Fe solute at the Σ9(114)[1-10] STGB in bcc Mo, substituting for Mo 1.3 Å from the boundary plane, one solute atom per 0.84 nm² | DFT-r2SCAN (remark: this method missed its lab check) | ΔE_seg (bulk Mo substitutional reference, negative = exothermic segregation): -0.30 eV